[transition-state theory on optB88-vdW//r²SCAN+rVV10] a-SiO2 with an OH site density of 4.1 sites/nm², CF3COOH adsorbed, 1.45 nm² periodic slab, gas held at 10 Pa (remark: not checked against measurements; one patch of a glass that a learned potential made; the slab has a lower form): log₁₀ of the equilibrium fractional surface coverage of the undissociated molecule at 250 °C, reactions excluded = -3.7